Computed values

compound  case  functional  remark  result
clean ruthenium (0001) surface  reaction Ru(EtCp)2 → C14H17Ru* + H* (by C-H scission; Ru(EtCp)2 = bis(ethylcyclopentadienyl)ruthenium) at a full inhibitor layer of butanoic acid (bound by nPrCOOH → C4H7O2* + ½ H2; 6.3 per nm²), less one molecule per cell,, 1.57 nm² cell  r2SCAN+rVV10  an unconfirmed saddle; the inhibitors move aside, over an unknown barrier  Bader atomic charge of the C atom taking part in the reaction, at the transition state -0.18 e; Bader atomic charge of the H atom taking part in the reaction, at the transition state -0.07 e
adsorbate-free W(110)  reaction W(CO)6 → W(CO)5* + CO* (dissociative adsorption), 1.13 nm² cell  r2SCAN+rVV10  the saddle covers only a later part of the step  Bader atomic charge Q(C) of the reacting atom in the transition-state structure -0.38 e